Calculations on Ge₅Si₃ in P3m1 with DFT-LDA yield an atomic volume of 21.2 Å³ per atom.